Calculated properties

ωB97M-V//ωB97X-D3(BJ) run on gaseous Ga(OiPr)2, name: diisopropoxogallium (remark: not checked against measurements) finished: first vertical ionization energy = 7.86 eV, adiabatic ionization energy = 6.80 eV, EA_vert = 1.49 eV, EA_adiab = 2.36 eV, anion VDE = 2.85 eV
HSE06-D3(BJ)//r²SCAN+rVV10 run on clean Si(001)-(2×1) apart from the reaction site, reaction PCl2* → PCl* + Cl* (decomposition of an adsorbed fragment; the group's Cl moves to a surface Si atom that is two bonds from its site, and its P atom bonds to a surface Si atom that is two bonds from its site) at the two atoms of one dimer (Si-PCl2 and Si-Cl), in-plane supercell area 2.36 nm² (remark: r2SCAN+rVV10 missed its lab check on barriers; a bare dimer is flat rather than buckled in some state) finished: activation energy E_a = 0.42 eV, reverse activation barrier E_a(rev) = 1.32 eV
HSE06 ΔSCF on r²SCAN geometries run on β-Si3N4 [P63/m], B on Si's site next to a vacancy of N, charge 0, on the N site with 3 Si at 1.73 Å, atom: N with 1 B at 1.47 Å and 2 Si at 1.76 Å, 1.5 Å from the defect (remark: such values missed their lab check) finished: N 1s core-level shift relative to the same site in the perfect crystal = 0.26 eV, ΔE_B(N 1s) relative to the perfect-crystal N site average = 0.36 eV
HSE run on Ag2InMg [Fm-3m, No. 225], DFT-r2SCAN optimised crystal structure (remark: the lattice has imaginary phonons at 295 K in one or more functionals) finished: areal ballistic conductance for transport normal to the (001) plane = 0.612 ×10¹⁵ S/m², areal ballistic conductance for transport normal to the (110) plane = 0.606 ×10¹⁵ S/m², areal ballistic conductance for transport normal to the (111) plane = 0.632 ×10¹⁵ S/m²
HSE06 on r²SCAN geometries run on amorphous InGaZnO4 (cooled at 270 K/ps), O atom (bonded to 1 In, 2 Ga and 1 Zn; 2.84 Å from the defect) at an O vacancy holding one H (charge +1; as H on metal; the missing O was bonded to 2 In and 1 Ga; nearest metals Ga at 1.9 Å, In at 2.1 Å, In at 2.5 Å, Ga at 3.5 Å and In at 3.5 Å) (remark: such values missed their lab check; a learned potential made the glass; the sign means little, as η is near 1) finished: electric quadrupole coupling constant C_Q of the O-17 nucleus = -0.90 MHz
rev-vdW-DF2 run on CH3CH2C(O)CHCCHCH adsorbed on Ir(211) (remark: this method missed its lab check) finished: E_f [CH4(g)/H2O(g)/H2(g) reference] = 5.11 eV
CCSD(T)//ωB97X-D3(BJ) run on gas-phase dissociative ionization e⁻ + SnH2(thf) → SnH(thf) + H⁺ + 2 e⁻, thf: tetrahydrofuran (remark: not checked against measurements) finished: thermochemical onset at 0 K = 16.37 eV
ωB97M-V//ωB97X-D3(BJ) run on Cl atom elimination upon electron attachment to isolated SiCl2(NH3) yielding SiCl(NH3)⁻ as fragments held weakly together (remark: not checked against measurements) finished: thermochemical onset at 0 K = 4.06 eV
r²SCAN with HSE06 band edges run on tetragonal BaTiO3 [P4mm], interstitial C (remark: the perfect host is probably unstable at 0 K; a lower state may be missing) finished: ZPL energy for hole capture by the 0 charge state = 2.22 eV, relaxation energy for hole capture in charge state 0 = 0.95 eV, avg. phonon energy (h⁺ capture at q = 0) = 77 meV, Huang–Rhys factor S (lower bound, hole capture, q = 0) = 12.4, classical barrier ΔE_b for non-radiative hole capture in the 0 charge state = 0.42 eV, free-to-bound emission linewidth at 300 K (hole capture in charge state 0) = 0.67 eV
ωB97X-D3(BJ) run on gaseous RhH(CO)4⁺, doublet, cation of: tetracarbonylhydridorhodium finished: Rh-H internuclear distance = 1.556 Å, shortest center-to-ligand Rh-C distance = 1.997 Å, longest Rh(center)–C(ligand) distance = 2.098 Å, C-Rh-C bond angle (min.) = 96 deg, largest C–Rh–C bond angle = 159 deg, minimum bond angle θ(C–Rh–H) = 82 deg
r²SCAN run on amorphous phase of In-Ga-Zn-O with 1:1:4 cation stoichiometry, Ga atom (bonded to 3 O and 1 H; to 4 O without the defect; 1.91 Å from the defect) at an O vacancy holding two H (charge +2; as one H on metal and a hydroxyl; the missing O was bonded to 2 Ga and 1 Zn; nearest metals Ga at 1.8 Å, Zn at 1.9 Å, Ga at 2.0 Å, Ga at 3.2 Å and Ga at 3.4 Å) (remark: such values missed their lab check; a learned potential made the glass) finished: ⁷¹Ga C_Q = 39.3 MHz, electric field gradient asymmetry parameter = 0.22
r²SCAN+rVV10 run on polar orthorhombic (Pca21) Hf0.5Zr0.5O2 with Y on 12.5% of the cation sites, Ce on 6.25% of the cation sites and compensating vacancies on 3.12% of the O sites, stress-free, one quasi-random Hf13Zr13Y4Ce2O62 cell (remark: the polar phase is strongly distorted; a more distorted form of the stress-free polar phase is lower) finished: effective coordination number of yttrium = 7.0, mean Y bond length = 2.304 Å, effective coordination number of hafnium = 6.6, mean Hf bond length = 2.134 Å, effective coordination number of zirconium = 6.4, mean Zr bond length = 2.137 Å
r²SCAN on r²SCAN+rVV10 geometries run on H12Si108 model of a-Si:H with 10% H, reaction Si-H + H2O → Si-OH + H2 of one molecule with one Si-H bond, at one 1.5 Å bond picked for a low transition state, with the attacked Si bonded to H at 1.50, Si at 2.30, Si at 2.32 and Si at 2.32 Å, and the leaving H to 1 Si (remark: barely checked against measurements; a learned potential made the glass; some cells of the glass have a lower form; probably about 0.2 eV too low, to judge by coupled cluster on molecules) finished: energy of the transition state with respect to the separated reactants (free molecule and glass) = 1.33 eV
r²SCAN+rVV10 run on single Co adatom on Au(1 ML, pseudomorphic)/Ru(0001) (remark: the added element's arrangement is assumed) finished: energy change when the adatom swaps with a surface atom = -1.262 eV
rev-vdW-DF2 run on H transfer from adsorbed SiHOH to the Mo/Si-terminated tetragonal MoSi2(110) surface to give SiOH* and H* (remark: not checked against measurements) finished: ΔE_rxn (species adsorbed separately) = 0.16 eV
DD-RSH-CAM run on B-O5Ta2 [C2/c, No. 15], B interstitial (remark: a lower state may be missing; a further charge may be stable; this method missed its lab check) finished: most positive stable charge = 3 e, lowest value of q among the stable charge states = 1 e